Simulation summary

- Si surface vacancy on C49 TiSi2(010) (Si-terminated), unreconstructed surface, lowest-energy termination: r²SCAN + transition-state theory with r²SCAN vibrations (remark: this method missed its lab check on pure metals' adatoms; this ideal face wouldn't be stable in equilibrium) log10 of the defect's own diffusion coefficient in cm²/s at 300 °C (across [100]) -7.9, log10 of the surface mass-transport diffusivity δD in cm³/s at 100 °C (across [100], stoichiometric crystal) -24.8, log10 of the surface mass-transport diffusivity δD in cm³/s at 300 °C (across [100], stoichiometric crystal) -20.2, log10 of the surface mass-transport diffusivity δD in cm³/s at 400 °C (across [100], stoichiometric crystal) -19.0
- Pt vacancy on Al/Pt-terminated fluorite PtAl2(110), ideal bulk-truncated surface: r²SCAN + transition-state theory with r²SCAN vibrations (remark: this method missed its lab check on pure metals' adatoms; a lower path may exist; may not be converged with the cell's size; this ideal face wouldn't be stable in equilibrium) log10 of the defect's own diffusion coefficient in cm²/s at 300 °C (along [-110]) -15.7, log10 of the surface mass-transport diffusivity δD in cm³/s at 100 °C (along [-110], stoichiometric crystal) -43.2, log10 of the surface mass-transport diffusivity δD in cm³/s at 300 °C (along [-110], stoichiometric crystal) -31.1, log10 of the surface mass-transport diffusivity δD in cm³/s at 400 °C (along [-110], stoichiometric crystal) -27.7
- Al4Ca [I4/mmm], Ca on Al's site paired with one Al vacancy: r²SCAN + transition-state theory with r²SCAN vibrations (remark: this method missed its lab check on diffusion in compounds) log10 of the defect's own diffusion coefficient in cm²/s at 300 °C (in the basal plane) -14.8
- Al adatom on Al/Sc-terminated C15 Al2Sc(110), unreconstructed surface, lowest-energy termination: PBEsol + transition-state theory with r²SCAN vibrations (remark: the same calculation in r2SCAN missed its lab check on pure metals' adatoms; this ideal face wouldn't be stable in equilibrium) log10 of the defect's own diffusion coefficient in cm²/s at 300 °C (along [-110]) -15.9
- Si adatom on the Si/Ti-terminated (001) surface of FeB-type TiSi, unreconstructed surface, lowest-energy termination: PBEsol + transition-state theory with r²SCAN vibrations (remark: the same calculation in r2SCAN missed its lab check on pure metals' adatoms; this ideal face wouldn't be stable in equilibrium) log10 of the defect's own diffusion coefficient in cm²/s at 300 °C (across [010]) -16.5
- Al vacancy on Al-terminated θ-CuAl2(211), unreconstructed surface, lowest-energy termination: r²SCAN + transition-state theory with r²SCAN vibrations (remark: this method missed its lab check on pure metals' adatoms; this ideal face wouldn't be stable in equilibrium) log10 of the defect's own diffusion coefficient in cm²/s at 300 °C (across [-111]) -6.8, log10 of the surface mass-transport diffusivity δD in cm³/s at 100 °C (across [-111], stoichiometric crystal) -22.8, log10 of the surface mass-transport diffusivity δD in cm³/s at 300 °C (across [-111], stoichiometric crystal) -18.1, log10 of the surface mass-transport diffusivity δD in cm³/s at 400 °C (across [-111], stoichiometric crystal) -16.8
- the Ni vacancy on Ni/Si-terminated δ-Ni2Si(001), ideal cut, lowest-energy termination: RPBE + transition-state theory with r²SCAN vibrations (remark: the same calculation in r2SCAN missed its lab check on pure metals' adatoms; a lower path may exist; a lower form of the defect may exist; this ideal face wouldn't be stable in equilibrium) log10 of the defect's own diffusion coefficient in cm²/s at 300 °C (across [010]) -12.4, log10 of the surface mass-transport diffusivity δD in cm³/s at 100 °C (across [010], stoichiometric crystal) -33.6, log10 of the surface mass-transport diffusivity δD in cm³/s at 300 °C (across [010], stoichiometric crystal) -24.6, log10 of the surface mass-transport diffusivity δD in cm³/s at 400 °C (across [010], stoichiometric crystal) -22.1
- Al3Nb [#139], Al self-interstitial, tetragonal D0_22-ordered, space group I4/mmm (No. 139): r²SCAN + transition-state theory with r²SCAN vibrations (remark: this method missed its lab check on diffusion in compounds) log10 of the defect's own diffusion coefficient in cm²/s at 300 °C (along c) -15.9
- NiSi [Pnma], Si vacancy: PBEsol + transition-state theory with r²SCAN vibrations (remark: the same calculation in r2SCAN missed its lab check on diffusion in compounds) log10 of the defect's own diffusion coefficient in cm²/s at 300 °C (along a) -15.0
- HfSi [#62], missing Hf atom: r²SCAN + transition-state theory with r²SCAN vibrations (remark: this method missed its lab check on diffusion in compounds; a lower path may exist) log10 of the defect's own diffusion coefficient in cm²/s at 300 °C (along c) -36.5
- Al5Mo [#167], Mo_Al-V_Al pair: PBEsol + transition-state theory with r²SCAN vibrations (remark: the same calculation in r2SCAN missed its lab check on diffusion in compounds) log10 of the defect's own diffusion coefficient in cm²/s at 300 °C (along c) -20.8
- isolated Cu adatom on an (311)-oriented fcc Cu surface, ideal bulk-truncated surface: RPBE + transition-state theory with r²SCAN vibrations (remark: the same calculation in r2SCAN missed its lab check) log10 of the defect's own diffusion coefficient in cm²/s at 300 °C (across [0-11]) -8.1, log10 of the surface mass-transport diffusivity δD in cm³/s at 100 °C (across [0-11]) -22.3, log10 of the surface mass-transport diffusivity δD in cm³/s at 300 °C (across [0-11]) -17.5, log10 of the surface mass-transport diffusivity δD in cm³/s at 400 °C (across [0-11]) -16.2
- HfAl [Cmcm], interstitial Al: PBEsol + transition-state theory with r²SCAN vibrations (remark: the same calculation in r2SCAN missed its lab check on diffusion in compounds) log10 of the defect's own diffusion coefficient in cm²/s at 300 °C (along c) -13.7
- the Co adatom on Si-terminated fluorite CoSi2(311), ideal cut, lowest-energy termination: r²SCAN + transition-state theory with r²SCAN vibrations (remark: this method missed its lab check on pure metals' adatoms; its lowest form is Si vacancy plus Si adatom plus Co adatom; the vibrations may not be converged with the k-points; the vibrations' electronic state is unsure; this ideal face wouldn't be stable in equilibrium) log10 of the defect's own diffusion coefficient in cm²/s at 300 °C (along [0-11]) -12.9, log10 of the surface mass-transport diffusivity δD in cm³/s at 100 °C (along [0-11], stoichiometric crystal) -34.9, log10 of the surface mass-transport diffusivity δD in cm³/s at 300 °C (along [0-11], stoichiometric crystal) -26.8, log10 of the surface mass-transport diffusivity δD in cm³/s at 400 °C (along [0-11], stoichiometric crystal) -24.5
- Al2Ti [#65], Ti_Al-V_Al pair, in the setting with a < b: RPBE + transition-state theory with r²SCAN vibrations (remark: the same calculation in r2SCAN missed its lab check on diffusion in compounds; uses lower magnetic states in which it wasn't relaxed) log10 of the defect's own diffusion coefficient in cm²/s at 300 °C (along a) -12.7
- zirconium adatom on the mixed silicon–zirconium termination of CrB-type ZrSi(001), ideal bulk-truncated surface: PBEsol + transition-state theory with r²SCAN vibrations (remark: the same calculation in r2SCAN missed its lab check on pure metals' adatoms; its lowest form is Zr on Si's site plus Si adatom; this ideal face wouldn't be stable in equilibrium) log10 of the defect's own diffusion coefficient in cm²/s at 300 °C (along [100]) -22.5, log10 of the surface mass-transport diffusivity δD in cm³/s at 100 °C (along [100], stoichiometric crystal) -62.1, log10 of the surface mass-transport diffusivity δD in cm³/s at 300 °C (along [100], stoichiometric crystal) -43.3, log10 of the surface mass-transport diffusivity δD in cm³/s at 400 °C (along [100], stoichiometric crystal) -38.1
- Ni2Al3 [#164], Al_Ni-V_Ni pair: r²SCAN + transition-state theory with r²SCAN vibrations (remark: this method missed its lab check on diffusion in compounds; a lower path may exist) log10 of the defect's own diffusion coefficient in cm²/s at 300 °C (along c) -25.3
- Si adatom on the Si-terminated (100) surface of MnP-type PdSi, ideal bulk-truncated surface: PBEsol + transition-state theory with r²SCAN vibrations (remark: the same calculation in r2SCAN missed its lab check on pure metals' adatoms; a lower path may exist; another, rearranged cut of this plane is lower; this ideal face wouldn't be stable in equilibrium) log10 of the defect's own diffusion coefficient in cm²/s at 300 °C (across [010]) -6.8
- Hf2Si [#140], Si_Hf-V_Hf pair: r²SCAN + transition-state theory with r²SCAN vibrations (remark: this method missed its lab check on diffusion in compounds; a lower path may exist) log10 of the defect's own diffusion coefficient in cm²/s at 300 °C (in the basal plane) -24.9
- Zr2Si [#140], Si_Zr-V_Zr pair: RPBE + transition-state theory with r²SCAN vibrations (remark: the same calculation in r2SCAN missed its lab check on diffusion in compounds; its lowest form is Si vacancy plus 2 × Si on Zr's site; a lower path may exist) log10 of the defect's own diffusion coefficient in cm²/s at 300 °C (along c) -14.9
- Al adatom on Al-terminated D023 Al3Zr(112), unreconstructed surface, lowest-energy termination: r²SCAN + transition-state theory with r²SCAN vibrations (remark: this method missed its lab check on pure metals' adatoms; may include the magnetism of the slab's underside) log10 of the defect's own diffusion coefficient in cm²/s at 300 °C (along [-110]) -4.9, log10 of the surface mass-transport diffusivity δD in cm³/s at 100 °C (along [-110], stoichiometric crystal) -21.2, log10 of the surface mass-transport diffusivity δD in cm³/s at 300 °C (along [-110], stoichiometric crystal) -17.1, log10 of the surface mass-transport diffusivity δD in cm³/s at 400 °C (along [-110], stoichiometric crystal) -16.0
- adsorbed Al atom on C2/m CuAl(110) with Al termination, ideal cleavage, energetically preferred termination, indexed in the cell with β = 125°: r²SCAN + transition-state theory with r²SCAN vibrations (remark: this method missed its lab check on pure metals' adatoms; this ideal face wouldn't be stable in equilibrium; the path runs obliquely to this direction) log10 of the defect's own diffusion coefficient in cm²/s at 300 °C (along [1-10]) -7.2
- Al2Y [Fd-3m], interstitial Y: PBEsol + transition-state theory with r²SCAN vibrations (remark: the same calculation in r2SCAN missed its lab check on diffusion in compounds; its lowest form is Y on Al's site plus Al interstitial; a lower path may exist) log10 of the defect's own diffusion coefficient in cm²/s at 300 °C -14.0
- Rh2Si [Pnma], Si on Rh's site paired with one Rh vacancy: PBEsol + transition-state theory with r²SCAN vibrations (remark: the same calculation in r2SCAN missed its lab check on diffusion in compounds) log10 of the defect's own diffusion coefficient in cm²/s at 300 °C (along a) -13.0
- surface vacancy V_Si on Hf/Si-terminated HfSi2(001) (C49 phase), ideal bulk-truncated surface: r²SCAN + transition-state theory with r²SCAN vibrations (remark: this method missed its lab check on pure metals' adatoms; this ideal face wouldn't be stable in equilibrium) log10 of the defect's own diffusion coefficient in cm²/s at 300 °C (across [100]) -20.4, log10 of the surface mass-transport diffusivity δD in cm³/s at 100 °C (across [100], stoichiometric crystal) -52.3, log10 of the surface mass-transport diffusivity δD in cm³/s at 300 °C (across [100], stoichiometric crystal) -37.1, log10 of the surface mass-transport diffusivity δD in cm³/s at 400 °C (across [100], stoichiometric crystal) -32.9
- Ti5Si3 [#193], Ti self-interstitial: r²SCAN + transition-state theory with r²SCAN vibrations (remark: this method missed its lab check on diffusion in compounds; its lowest form is Ti on Si's site plus Si interstitial; a lower path may exist; uses lower magnetic states in which it wasn't relaxed) log10 of the defect's own diffusion coefficient in cm²/s at 300 °C (in the basal plane) -23.9
- Al vacancy on Al-terminated L12 Al3Sc(110), unreconstructed surface, lowest-energy termination: r²SCAN + transition-state theory with r²SCAN vibrations (remark: this method missed its lab check on pure metals' adatoms) log10 of the defect's own diffusion coefficient in cm²/s at 300 °C (across [001]) -12.9, log10 of the surface mass-transport diffusivity δD in cm³/s at 100 °C (across [001], stoichiometric crystal) -32.3, log10 of the surface mass-transport diffusivity δD in cm³/s at 300 °C (across [001], stoichiometric crystal) -24.4, log10 of the surface mass-transport diffusivity δD in cm³/s at 400 °C (across [001], stoichiometric crystal) -22.2
- NiAl [#221], Ni_Al-V_Al pair: RPBE + transition-state theory with r²SCAN vibrations (remark: the same calculation in r2SCAN missed its lab check on diffusion in compounds; its lowest form is Ni vacancy plus 2 × Ni on Al's site) log10 of the defect's own diffusion coefficient in cm²/s at 300 °C -18.0
- the Pd vacancy on Pd/Si-terminated Fe2P-type Pd2Si(10-10), ideal cut, lowest-energy termination: r²SCAN + transition-state theory with r²SCAN vibrations (remark: this method missed its lab check on pure metals' adatoms; the vibrations may not be converged with the k-points; the crystal distorts easily, so it may depend on the cell; may be far off, as the crystal is nearly unstable) log10 of the defect's own diffusion coefficient in cm²/s at 300 °C (along [001]) -7.2, log10 of the surface mass-transport diffusivity δD in cm³/s at 100 °C (along [001], stoichiometric crystal) -23.9, log10 of the surface mass-transport diffusivity δD in cm³/s at 300 °C (along [001], stoichiometric crystal) -19.6, log10 of the surface mass-transport diffusivity δD in cm³/s at 400 °C (along [001], stoichiometric crystal) -18.5
- AuAl [P21/m], Au vacancy, cell with β = 92°: RPBE + transition-state theory with r²SCAN vibrations (remark: the same calculation in r2SCAN missed its lab check on diffusion in compounds; a lower path may exist) log10 of the defect's own diffusion coefficient in cm²/s at 300 °C (along b) -8.5
- Al vacancy on Al/Y-terminated D019 Al3Y(10-10), unreconstructed surface, lowest-energy termination: PBEsol + transition-state theory with r²SCAN vibrations (remark: the same calculation in r2SCAN missed its lab check on pure metals' adatoms; a lower path may exist; an unusually large prefactor, for which the harmonic approximation is untested) log10 of the defect's own diffusion coefficient in cm²/s at 300 °C (across [001]) -21.6, log10 of the surface mass-transport diffusivity δD in cm³/s at 100 °C (across [001], stoichiometric crystal) -55.8, log10 of the surface mass-transport diffusivity δD in cm³/s at 300 °C (across [001], stoichiometric crystal) -38.6, log10 of the surface mass-transport diffusivity δD in cm³/s at 400 °C (across [001], stoichiometric crystal) -33.8
- RhAl [#221], Rh self-interstitial: RPBE + transition-state theory with r²SCAN vibrations (remark: the same calculation in r2SCAN missed its lab check on diffusion in compounds) log10 of the defect's own diffusion coefficient in cm²/s at 300 °C -6.3